First-principles data

reaction Rh(acac)(cod)* → Rh(cod)* + acac* on Rh(111) precovered with 3.8 NH per nm², 1.57 nm² cell, acac: acetylacetonate, cod: 1,5-cyclooctadiene by harmonic transition-state theory on RPBE//rev-vdW-DF2 (remark: any barrier to entering the layer is left out; DFT didn't follow the whole path; may be too fast, as any rise to the separated fragments isn't counted) => decadic logarithm of the reactive sticking coefficient at 300 °C in the absence of blocking by the layer -22.2
reaction Ru(dmpd)2* → Ru(CH3C(CH)CHC(CH2)CH3)(dmpd)* + H* on Ru(0001) precovered with 3.8 NH per nm², 1.59 nm² cell, dmpd: 2,4-dimethylpentadienyl by harmonic transition-state theory on RPBE//rev-vdW-DF2 (remark: the barrier may be too low, as DFT didn't follow the whole path; any barrier to entering the layer is left out; may be too fast, as any rise to the separated fragments isn't counted) => decadic logarithm of the reactive sticking coefficient at 300 °C in the absence of blocking by the layer -26.7